Calculations on the reaction RuH2(PF3)4(g) + 2 O2(g) → Ru(s) + 4 POF3(g) + H2(g) with r²SCAN+rVV10//rev-vdW-DF2 (remark: this method missed its lab check, putting depositions too far uphill) yield an electronic energy of reaction of -9.32 eV, a ΔG at 200 °C with each gas at 1 bar of -10.43 eV, a ΔG at 300 °C with each gas at 1 bar of -10.65 eV and a ΔG at 400 °C with each gas at 1 bar of -10.86 eV.
With optB88-vdW//rev-vdW-DF2, we obtain for the reaction MoHCp(CO)3(g) + 5/2 N2H4(g) → Mo(s) + 5 HCN(g) + 3 CO(g) + 11/2 H2(g) (remark: this method missed its lab check, putting depositions too far uphill) an electronic energy of reaction of 7.62 eV, a ΔG at 200 °C with each gas at 1 bar of -0.74 eV, a ΔG at 300 °C with each gas at 1 bar of -2.15 eV and a ΔG at 400 °C with each gas at 1 bar of -3.57 eV.
With rev-vdW-DF2, we obtain for the reaction RhF6(g) + 3/2 N2H4(g) → Rh(s) + 3/2 N2(g) + 6 HF(g) (remark: this method missed its lab check, putting depositions too far uphill) an electronic energy of reaction of -7.61 eV, a ΔG at 200 °C with each gas at 1 bar of -11.31 eV, a ΔG at 300 °C with each gas at 1 bar of -12.01 eV and a ΔG at 400 °C with each gas at 1 bar of -12.71 eV.